Relaxed structures from a DFT study of the reaction SH* → S* + H* (decomposition of an adsorbed fragment; the group's H moves to a surface Ge atom that is two bonds from its site, and its S atom bonds to a surface Ge atom that is bonded to its site) at the two atoms of one dimer (Ge-SH and Ge-H) on otherwise clean Ge(001)-2×1

They can include metastable forms and reference structures, such as a clean host or a free molecule. Learned potentials proposed many of the starting structures, and made any amorphous part.

A slab (Ge112H34S), relaxed in r2SCAN+rVV10 with the first 64 atoms held:
147
Lattice="16.001 0 0 0 16.001 0 0 0 25" pbc="T T F"
H 2 0.829 6
H 6 0.829 6
H 10.001 0.829 6
H 14.001 0.829 6
H 2 3.171 6
H 6 3.171 6
H 10.001 3.171 6
H 14.001 3.171 6
H 2 4.829 6
H 6 4.829 6
H 10.001 4.829 6
H 14.001 4.829 6
H 2 7.171 6
H 6 7.171 6
H 10.001 7.171 6
H 14.001 7.171 6
H 2 8.83 6
H 6 8.83 6
H 10.001 8.83 6
H 14.001 8.83 6
H 2 11.172 6
H 6 11.172 6
H 10.001 11.172 6
H 14.001 11.172 6
H 2 12.83 6
H 6 12.83 6
H 10.001 12.83 6
H 14.001 12.83 6
H 2 15.172 6
H 6 15.172 6
H 10.001 15.172 6
H 14.001 15.172 6
Ge 2 2 7
Ge 6 2 7
Ge 10.001 2 7
Ge 14.001 2 7
Ge 2 6 7
Ge 6 6 7
Ge 10.001 6 7
Ge 14.001 6 7
Ge 2 10.001 7
Ge 6 10.001 7
Ge 10.001 10.001 7
Ge 14.001 10.001 7
Ge 2 14.001 7
Ge 6 14.001 7
Ge 10.001 14.001 7
Ge 14.001 14.001 7
Ge 0 2 8.414
Ge 4 2 8.414
Ge 8.001 2 8.414
Ge 12.001 2 8.414
Ge 0 6 8.414
Ge 4 6 8.414
Ge 8.001 6 8.414
Ge 12.001 6 8.414
Ge 0 10.001 8.414
Ge 4 10.001 8.414
Ge 8.001 10.001 8.414
Ge 12.001 10.001 8.414
Ge 0 14.001 8.414
Ge 4 14.001 8.414
Ge 8.001 14.001 8.414
Ge 12.001 14.001 8.414
Ge 4.017 0.001 9.816
Ge 7.945 0.002 9.816
Ge 12.047 0.011 9.8
Ge 15.959 0.002 9.815
Ge 4.067 3.996 9.821
Ge 7.995 3.995 9.825
Ge 12.067 3.996 9.824
Ge 15.99 4.001 9.826
Ge 3.997 7.994 9.819
Ge 7.941 8.004 9.831
Ge 15.926 7.999 9.822
Ge 4.059 11.996 9.825
Ge 7.981 12 9.822
Ge 12.048 11.991 9.832
Ge 15.984 11.999 9.826
Ge 11.979 8.019 9.853
Ge 10.006 0.059 11.091
Ge 2.038 4.001 11.142
Ge 10.039 4.033 11.148
Ge 1.955 7.994 11.146
Ge 2.029 11.995 11.148
Ge 1.981 15.996 11.147
Ge 9.929 8.065 11.225
Ge 10.01 12.007 11.161
Ge 13.997 0.015 11.308
Ge 6.036 3.984 11.323
Ge 14.034 4.012 11.331
Ge 5.956 7.961 11.306
Ge 13.962 7.988 11.33
Ge 6.031 11.971 11.33
Ge 14.02 11.985 11.329
Ge 5.972 15.994 11.313
Ge 10.038 14.069 12.429
Ge 2.011 1.999 12.527
Ge 10.008 2.016 12.539
Ge 2.008 5.996 12.543
Ge 10.049 6.017 12.531
Ge 1.99 9.996 12.536
Ge 2.017 13.995 12.539
Ge 9.956 10.093 12.674
Ge 14.054 14.012 12.746
Ge 6.008 1.981 12.788
Ge 14.025 2.004 12.781
Ge 6.026 5.97 12.786
Ge 13.984 5.998 12.81
Ge 5.972 9.942 12.768
Ge 13.997 9.984 12.795
Ge 5.981 13.991 12.758
Ge 8.134 14.214 13.945
Ge 11.947 14.036 14.023
Ge 8.088 1.811 14.14
Ge 0.105 1.871 14.124
Ge 3.921 2.116 14.124
Ge 11.947 2.173 14.127
Ge 3.935 5.853 14.128
Ge 11.891 5.941 14.129
Ge 8.136 6.019 14.089
Ge 0.083 6.127 14.128
Ge 0.081 9.859 14.138
Ge 11.905 9.926 14.138
Ge 3.906 10.105 14.122
Ge 3.928 13.852 14.144
Ge 0.105 14.124 14.131
Ge 7.954 9.583 14.241
Ge 11 0.089 14.941
Ge 9.041 3.918 14.874
Ge 0.995 4.004 14.913
Ge 3.019 7.974 14.916
Ge 0.991 11.987 14.918
Ge 3.023 15.987 14.912
Ge 8.892 12.193 15.015
Ge 11.358 12.019 15.297
Ge 11.199 7.926 15.392
Ge 0.631 -0.001 15.741
Ge 3.387 3.987 15.741
Ge 11.41 4.037 15.711
Ge 0.628 7.986 15.748
Ge 3.394 11.971 15.748
Ge 8.604 15.937 15.75
Ge 8.658 7.762 15.831
S 7.482 10.964 16.097
H 11.928 7.958 16.753
H 11.703 12.121 16.792

A slab (Ge112H36S), relaxed in r2SCAN+rVV10 with the first 64 atoms held:
149
Lattice="16.001 0 0 0 16.001 0 0 0 25" pbc="T T F"
H 2 0.829 6
H 6 0.829 6
H 10.001 0.829 6
H 14.001 0.829 6
H 2 3.171 6
H 6 3.171 6
H 10.001 3.171 6
H 14.001 3.171 6
H 2 4.829 6
H 6 4.829 6
H 10.001 4.829 6
H 14.001 4.829 6
H 2 7.171 6
H 6 7.171 6
H 10.001 7.171 6
H 14.001 7.171 6
H 2 8.83 6
H 6 8.83 6
H 10.001 8.83 6
H 14.001 8.83 6
H 2 11.172 6
H 6 11.172 6
H 10.001 11.172 6
H 14.001 11.172 6
H 2 12.83 6
H 6 12.83 6
H 10.001 12.83 6
H 14.001 12.83 6
H 2 15.172 6
H 6 15.172 6
H 10.001 15.172 6
H 14.001 15.172 6
Ge 2 2 7
Ge 6 2 7
Ge 10.001 2 7
Ge 14.001 2 7
Ge 2 6 7
Ge 6 6 7
Ge 10.001 6 7
Ge 14.001 6 7
Ge 2 10.001 7
Ge 6 10.001 7
Ge 10.001 10.001 7
Ge 14.001 10.001 7
Ge 2 14.001 7
Ge 6 14.001 7
Ge 10.001 14.001 7
Ge 14.001 14.001 7
Ge 0 2 8.414
Ge 4 2 8.414
Ge 8.001 2 8.414
Ge 12.001 2 8.414
Ge 0 6 8.414
Ge 4 6 8.414
Ge 8.001 6 8.414
Ge 12.001 6 8.414
Ge 0 10.001 8.414
Ge 4 10.001 8.414
Ge 8.001 10.001 8.414
Ge 12.001 10.001 8.414
Ge 0 14.001 8.414
Ge 4 14.001 8.414
Ge 8.001 14.001 8.414
Ge 12.001 14.001 8.414
Ge 4.019 -0.001 9.829
Ge 7.942 0.002 9.826
Ge 12.013 0.004 9.823
Ge 15.94 0.001 9.822
Ge 4.055 3.996 9.816
Ge 7.996 3.999 9.828
Ge 12.05 4.001 9.83
Ge 15.986 3.998 9.823
Ge 4.015 8 9.826
Ge 7.951 8.001 9.823
Ge 12.026 7.999 9.819
Ge 15.943 7.999 9.822
Ge 4.057 12.005 9.817
Ge 7.99 12 9.825
Ge 12.04 11.998 9.828
Ge 15.99 12.004 9.821
Ge 1.97 0.001 11.144
Ge 2.03 4.002 11.143
Ge 1.97 8.001 11.146
Ge 9.987 8.003 11.137
Ge 2.031 12.004 11.145
Ge 9.974 -0.001 11.151
Ge 10.027 4.029 11.178
Ge 10.017 11.973 11.174
Ge 13.971 0.007 11.324
Ge 6.022 3.983 11.307
Ge 14.028 3.996 11.321
Ge 5.981 8.004 11.322
Ge 13.979 7.994 11.328
Ge 6.021 12.018 11.312
Ge 14.024 12.007 11.306
Ge 5.978 15.993 11.338
Ge 1.999 2.002 12.53
Ge 10.001 2.006 12.548
Ge 1.998 6 12.537
Ge 2.001 10.003 12.533
Ge 10.005 9.958 12.55
Ge 2 14.003 12.536
Ge 9.964 14 12.518
Ge 10.038 6.04 12.557
Ge 5.995 1.999 12.791
Ge 14.002 2.001 12.794
Ge 5.977 5.98 12.751
Ge 13.992 5.982 12.784
Ge 5.987 10.019 12.76
Ge 14.014 10.018 12.761
Ge 6.018 13.998 12.807
Ge 14.013 14.002 12.77
Ge 8.077 1.845 14.143
Ge 0.089 1.871 14.129
Ge 3.908 2.127 14.128
Ge 11.919 2.149 14.149
Ge 3.915 5.864 14.127
Ge 11.91 5.895 14.127
Ge 8.071 5.991 14.06
Ge 0.078 6.126 14.12
Ge 0.083 9.87 14.121
Ge 8.085 10.023 14.058
Ge 11.919 10.015 14.066
Ge 3.916 10.132 14.123
Ge 3.919 13.866 14.128
Ge 11.904 13.973 14.069
Ge 0.086 14.129 14.131
Ge 8.124 14.084 14.127
Ge 10.961 0.049 14.938
Ge 0.984 4.002 14.916
Ge 3.021 7.999 14.907
Ge 0.985 11.997 14.913
Ge 3.013 15.994 14.912
Ge 9.04 3.931 14.954
Ge 8.72 12.023 15.324
Ge 11.211 11.99 15.341
Ge 8.231 8.01 15.442
Ge 11.823 7.98 15.417
Ge 0.622 0 15.743
Ge 3.377 3.997 15.744
Ge 0.623 7.996 15.732
Ge 3.376 11.999 15.742
Ge 8.577 15.966 15.744
Ge 11.42 4.028 15.759
H 7.083 7.987 16.466
H 12.959 8.01 16.457
S 10.026 8.024 16.776
H 8.218 11.976 16.777
H 11.773 12.014 16.77

A slab (Ge112H34S), relaxed in r2SCAN+rVV10 with the first 64 atoms held:
147
Lattice="16.001 0 0 0 16.001 0 0 0 25" pbc="T T F"
H 2 0.829 6
H 6 0.829 6
H 10.001 0.829 6
H 14.001 0.829 6
H 2 3.171 6
H 6 3.171 6
H 10.001 3.171 6
H 14.001 3.171 6
H 2 4.829 6
H 6 4.829 6
H 10.001 4.829 6
H 14.001 4.829 6
H 2 7.171 6
H 6 7.171 6
H 10.001 7.171 6
H 14.001 7.171 6
H 2 8.83 6
H 6 8.83 6
H 10.001 8.83 6
H 14.001 8.83 6
H 2 11.172 6
H 6 11.172 6
H 10.001 11.172 6
H 14.001 11.172 6
H 2 12.83 6
H 6 12.83 6
H 10.001 12.83 6
H 14.001 12.83 6
H 2 15.172 6
H 6 15.172 6
H 10.001 15.172 6
H 14.001 15.172 6
Ge 2 2 7
Ge 6 2 7
Ge 10.001 2 7
Ge 14.001 2 7
Ge 2 6 7
Ge 6 6 7
Ge 10.001 6 7
Ge 14.001 6 7
Ge 2 10.001 7
Ge 6 10.001 7
Ge 10.001 10.001 7
Ge 14.001 10.001 7
Ge 2 14.001 7
Ge 6 14.001 7
Ge 10.001 14.001 7
Ge 14.001 14.001 7
Ge 0 2 8.414
Ge 4 2 8.414
Ge 8.001 2 8.414
Ge 12.001 2 8.414
Ge 0 6 8.414
Ge 4 6 8.414
Ge 8.001 6 8.414
Ge 12.001 6 8.414
Ge 0 10.001 8.414
Ge 4 10.001 8.414
Ge 8.001 10.001 8.414
Ge 12.001 10.001 8.414
Ge 0 14.001 8.414
Ge 4 14.001 8.414
Ge 8.001 14.001 8.414
Ge 12.001 14.001 8.414
Ge 4.013 0.001 9.821
Ge 7.938 0 9.823
Ge 12.017 -0.001 9.824
Ge 15.943 0.002 9.818
Ge 4.062 3.998 9.818
Ge 7.998 4 9.831
Ge 12.052 4.002 9.834
Ge 15.989 3.999 9.823
Ge 4.013 7.999 9.824
Ge 7.941 8.002 9.829
Ge 12.013 8.002 9.833
Ge 15.939 7.998 9.819
Ge 4.056 12.004 9.815
Ge 7.987 11.999 9.824
Ge 12.048 11.997 9.826
Ge 15.991 12.003 9.819
Ge 1.97 0.001 11.142
Ge 9.971 0.004 11.145
Ge 2.034 4.002 11.142
Ge 1.966 7.998 11.142
Ge 2.031 12.001 11.143
Ge 10.029 4.036 11.184
Ge 9.966 7.991 11.165
Ge 10.02 11.955 11.166
Ge 5.968 0.009 11.324
Ge 13.98 0.013 11.32
Ge 6.028 3.997 11.313
Ge 14.032 4.003 11.322
Ge 5.968 7.992 11.326
Ge 13.98 7.989 11.325
Ge 6.02 12.006 11.31
Ge 14.029 12.003 11.309
Ge 2.003 2.001 12.529
Ge 10 2 12.543
Ge 2.004 6.001 12.537
Ge 2.003 9.999 12.53
Ge 2.003 14.002 12.53
Ge 9.998 13.982 12.511
Ge 10.029 6.03 12.6
Ge 10.016 9.971 12.587
Ge 6.002 2.006 12.788
Ge 14.009 2.006 12.79
Ge 6.017 5.98 12.776
Ge 13.993 5.986 12.791
Ge 5.991 10.012 12.759
Ge 14.028 10.008 12.759
Ge 5.986 14.006 12.77
Ge 14.037 14.008 12.76
Ge 0.094 1.876 14.126
Ge 8.087 1.888 14.134
Ge 3.916 2.135 14.125
Ge 11.927 2.175 14.138
Ge 3.93 5.869 14.115
Ge 11.919 5.906 14.144
Ge 0.083 6.132 14.119
Ge 8.072 6.112 14.149
Ge 8.041 9.841 14.124
Ge 0.092 9.867 14.121
Ge 11.953 9.981 14.085
Ge 3.919 10.129 14.113
Ge 3.913 13.874 14.125
Ge 11.939 14.005 14.065
Ge 0.098 14.131 14.132
Ge 8.076 14.159 14.096
Ge 3.018 0.006 14.912
Ge 10.987 0.077 14.929
Ge 0.991 4.01 14.91
Ge 9.009 4.008 14.92
Ge 3.03 7.996 14.904
Ge 0.991 11.995 14.908
Ge 8.789 11.992 14.911
Ge 11.256 11.996 15.29
Ge 11.814 7.966 15.47
Ge 0.627 0.006 15.742
Ge 8.597 0.005 15.744
Ge 3.382 4.008 15.736
Ge 0.631 7.997 15.736
Ge 3.384 11.996 15.733
Ge 11.389 4.034 15.755
Ge 7.952 7.985 15.838
H 12.997 8.003 16.461
S 10.032 8.045 16.808
H 11.596 12.035 16.787
